Computed values

bare C54-TiSi2(001) versus methylated amorphous SiO2 (a model of SiOCH), with 2.8 Si-CH3 and 1.4 OH per nm², initial uptake of tricarbonyl(trimethylenemethane)ruthenium after the inhibitor bis(dimethylamino)dimethylsilane (100 Pa; a layer with a one-molecule gap in each cell wherever it stays, which leaves SiOCH with none), p<sub>precursor</sub> = 10 Pa
functional: transition-state theory on optB88-vdW//r2SCAN+rVV10 (no better than guessing on published processes)
remark: r2SCAN+rVV10 missed its lab check on sticking probabilities; first steps on ideal surfaces, not a film's selectivity; one patch of a glass that a learned potential made; the limits are for a further step that takes 1 s or no time; the slab has a lower form; the slab may have a lower form; this approach missed its lab check on selectivity; uptake on SiOCH may be too low; uptake on TiSi2(001) may be too high
lower bound on log₁₀(r_TiSi<sub>2</sub>(001)/r_SiOCH) at 250 °C: 7.5
lower bound on log₁₀(r_TiSi<sub>2</sub>(001)/r_SiOCH) at 350 °C: 7.0
upper limit of the base-10 logarithm of the uptake rate on TiSi<sub>2</sub>(001) relative to SiOCH at 250 °C: 9.1
upper limit of the base-10 logarithm of the uptake rate on TiSi<sub>2</sub>(001) relative to SiOCH at 350 °C: 10.5